Computed values

| compound | case | method | remark | electron affinity [eV] |
|---|---|---|---|---|
| GaS | sheet, two layers, turned 180°, S over S | HSE06@PBE | - | 3.57 |
| ordered GaSe0.5S0.5 | free-standing 2D crystal, bilayer, 180° twist, S on top of Se | HSE06@PBE | doubtful | 3.34 |
| ScSbSe2Te | free-standing 2D crystal, parallel bilayer, Te-on-Sb stacking | DFT-LDA | doubtful | 4.11 |
| GaSe | sheet, two layers, turned 180°, Se over Se | PBEsol+D3(BJ) | - | 3.74 |
| tungsten disulfide | free-standing 2D crystal, bilayer, 180° twist, S on top of W | PBE+D3(BJ) | - | 3.88 |
| tungsten ditelluride | free-standing 2D crystal | HSE06 hybrid DFT | - | 3.38 |
| LuTlPI | free-standing 2D crystal, parallel bilayer, Tl-on-Lu stacking | HSE06 hybrid DFT | doubtful: the run may have ended in a false, metastable or unconverged electronic or spin state | 3.91 |
| indium monotelluride | free-standing 2D crystal, 2L, parallel orientation, Te eclipsing Te | DFT-LDA | - | 3.99 |
| zirconium disulfide | free-standing 2D crystal | rSCAN | - | 5.37 |
| BiSbTe3 | free-standing 2D crystal, two monolayers stacked with a 180° twist, tellurium above tellurium | r²SCAN+D4 | doubtful | 4.11 |
| PtSSe | free-standing 2D crystal, parallel bilayer, S-on-Se stacking | DFT (PBE) | doubtful | 4.05 |
| SnSSe | free-standing 2D crystal, 2L, parallel orientation, S eclipsing S | optB86b-vdW | doubtful | 5.25 |
| BiSbSe2Te | free-standing 2D crystal | PBEsol+D3 | - | 4.76 |
| Y2Te2Se | free-standing 2D crystal, bilayer, 180° twist, Te on top of Y | PBE+D3(BJ) | doubtful | 4.99 |
| platinum diselenide | free-standing 2D crystal | PBE+D3(BJ) | - | 4.32 |
| SnBiSbTe4 | free-standing 2D crystal, two monolayers stacked with a 180° twist, tellurium above tellurium | optB88-vdW | doubtful | 4.66 |
| SnZnSe2 | sheet, two layers, parallel, Se over a hollow | PBE+D3 | doubtful | 5.62 |
| HfSe2 | sheet, two layers, parallel, Se over Se | DFT-LDA | - | 5.34 |
| MoTe2 | sheet | PBE+D3(BJ) | - | 3.64 |
| InGaTe2 | sheet, two layers, parallel, Te over a hollow | PBEsol+D4 | doubtful | 3.91 |
| bismuth telluride | free-standing 2D crystal, parallel bilayer, Te-on-Bi stacking | PBE+D3(BJ) | - | 4.32 |
| CdI2 | sheet, two layers, parallel, I over Cd | PBE+D3(BJ) | - | 4.02 |
| SbNbC2 | free-standing 2D crystal, two monolayers stacked with a 180° twist, antimony above antimony | HSE03 | doubtful | 5.55 |
| GeBi2SeTe3 | free-standing 2D crystal | HSE06 hybrid DFT | doubtful | 4.35 |
| Zn2PBr | free-standing 2D crystal, bilayer, 180° twist, Br on top of Zn | PBE+D3(BJ) | doubtful | 3.97 |
| tin disulfide | free-standing 2D crystal, parallel bilayer, S-on-Sn stacking | r²SCAN+D3(BJ) | - | 5.31 |
| ZrAsBr | free-standing 2D crystal, bilayer, 180° twist, As on top of Br | r2SCAN meta-GGA | doubtful | 3.50 |
| GeScSbSe4 | free-standing 2D crystal, parallel bilayer, Se-on-Sc stacking | DFT-LDA | doubtful | 5.11 |
| lead bromide | free-standing 2D crystal, 2L, parallel orientation, Br eclipsing Br | rev-vdW-DF2 | - | 4.46 |
| cadmium fluoride | free-standing 2D crystal, two stacked monolayers, same orientation, fluorine above deeper-lying fluorine | PBE+D3(BJ) | - | 5.29 |
| ordered In0.5Ga0.5S | free-standing 2D crystal, two monolayers stacked with a 180° twist, sulfur above sulfur | BLYP+D3 | doubtful | 4.37 |
| GeBi2Te4 | sheet, two layers, parallel, Te over Te | HSE06@PBE | - | 4.00 |